Calculated properties

the gas-phase dissociation NiF(dmap)⁻ → Ni(dmap)⁻ + F, dmap: 1-dimethylamino-2-propoxo
functional: ωB97M-V//ωB97X-D3(BJ)
remark: not checked against measurements; a ground state's spin is unsure
dissociation energy at 0 K: 5.83 eV

gas-phase dissociation CHF=CH⁺ (rearranged) → C2HF⁺ + H, parent molecule: 2-fluorovinyl radical
functional: ωB97M-V//ωB97X-D3(BJ)
remark: not checked against measurements
dissociation energy at 0 K: 4.51 eV

gas-phase cleavage of the parent ion FeBr(CO)$_2$⁺ into the fragment ion Fe(CO)$_2$⁺ and atomic Br
functional: ωB97M-V//ωB97X-D3(BJ)
remark: not checked against measurements
dissociation energy at 0 K: 2.22 eV

the gas-phase dissociation TiHCl3⁻ → TiHCl2 + Cl⁻
functional: ωB97M-V//ωB97X-D3(BJ)
remark: not checked against measurements; unsure, as CCSD(T) disagrees
dissociation energy at 0 K: 3.11 eV

gas-phase dissociation Mo(NtBu)2Me2⁺ → Mo(NtBu)2Me⁺ + CH3
functional: ωB97M-V//ωB97X-D3(BJ)
remark: not checked against measurements
dissociation energy at 0 K: 1.80 eV

the gas-phase dissociation InH2(NEt2)⁺ → InH2⁺ + NEt2
functional: ωB97M-V//ωB97X-D3(BJ)
remark: not checked against measurements
dissociation energy at 0 K: 2.19 eV

the gas-phase dissociation Sn(iPr)(NMe2)3⁺ → Sn(iPr)(NMe2)2⁺ + NMe2
functional: ωB97M-V//ωB97X-D3(BJ)
remark: not checked against measurements
dissociation energy at 0 K: 1.57 eV

gas-phase dissociation ZnH(NEt2)⁻ → Zn(NEt2) + H⁻
functional: ωB97M-V//ωB97X-D3(BJ)
remark: not checked against measurements; the ion is at best metastable
dissociation energy at 0 K: 2.41 eV

the gas-phase dissociation SnH3Me⁺ → SnH3⁺ + CH3
functional: ωB97M-V//ωB97X-D3(BJ)
remark: not checked against measurements
dissociation energy at 0 K: 1.00 eV

gas-phase dissociation LaCl3(SMe2)⁺ → LaCl3⁺ + Me2S
functional: ωB97M-V//ωB97X-D3(BJ)
remark: not checked against measurements
dissociation energy at 0 K: 2.28 eV

dissociation of HfCl(OH)⁻ into Hf(OH)⁻ and Cl in the gas phase
functional: ωB97M-V//ωB97X-D3(BJ)
remark: not checked against measurements; an electronic state is unsure
dissociation energy at 0 K: 6.05 eV

Cl atom loss from the rearranged gas-phase SnCl$_3$(O$_2$CH)⁺ ion to give SnCl$_2$(O$_2$CH)⁺
functional: ωB97M-V//ωB97X-D3(BJ)
remark: not checked against measurements
dissociation energy at 0 K: 0.89 eV

gas-phase dissociation RuEt(CO)⁻ → RuEt⁻ + CO
functional: ωB97M-V//ωB97X-D3(BJ)
remark: not checked against measurements; unsure, as CCSD(T) disagrees; a ground state's spin is unsure; spin-contaminated
dissociation energy at 0 K: 2.18 eV

dissociation of isolated TeS⁻ to the Te⁻ + S limit
functional: ωB97M-V//ωB97X-D3(BJ)
remark: not checked against measurements
dissociation energy at 0 K: 3.32 eV

gas-phase unimolecular decomposition of the B(OH)$_2$ cation to the B(OH) cation and neutral OH
functional: ωB97M-V//ωB97X-D3(BJ)
remark: not checked against measurements
dissociation energy at 0 K: 7.16 eV

the gas-phase dissociation GaI3⁻ → GaI2⁻ + I
functional: ωB97M-V//ωB97X-D3(BJ)
remark: not checked against measurements
dissociation energy at 0 K: 1.65 eV

loss of H⁺ from gas-phase HfHCl$_2$⁺ leaving neutral HfCl$_2$
functional: ωB97M-V//ωB97X-D3(BJ)
remark: not checked against measurements
dissociation energy at 0 K: 8.80 eV

loss of I⁺ from gas-phase GaFI$_2$⁺ leaving neutral GaFI
functional: ωB97M-V//ωB97X-D3(BJ)
remark: not checked against measurements
dissociation energy at 0 K: 3.16 eV

loss of Br⁺ from gas-phase VOBr$_3$⁺ leaving neutral VOBr$_2$
functional: ωB97M-V//ωB97X-D3(BJ)
remark: not checked against measurements; unsure, as CCSD(T) disagrees
dissociation energy at 0 K: 3.44 eV

gas-phase dissociation RuMe(CO)2⁺ → Ru(CO)2 + CH3⁺
functional: ωB97M-V//ωB97X-D3(BJ)
remark: not checked against measurements
dissociation energy at 0 K: 4.90 eV

gas-phase dissociation As(SiMe3)Cl2⁻ → AsCl2 + SiMe3⁻
functional: ωB97M-V//ωB97X-D3(BJ)
remark: not checked against measurements
dissociation energy at 0 K: 3.51 eV

gas-phase dissociation ZrCl4(SMe2)⁺ (in loosely held pieces) → ZrCl4 + Me2S⁺
functional: ωB97M-V//ωB97X-D3(BJ)
remark: not checked against measurements
dissociation energy at 0 K: 0.36 eV

loss of Br⁺ from gas-phase NHBr$_2$⁺ leaving neutral NHBr
functional: ωB97M-V//ωB97X-D3(BJ)
remark: not checked against measurements
dissociation energy at 0 K: 4.16 eV

breakup of free CHClBrI⁻ (a cluster of weakly interacting fragments) into the CHClI⁻ anion and neutral Br
functional: ωB97M-V//ωB97X-D3(BJ)
remark: not checked against measurements
dissociation energy at 0 K: 2.29 eV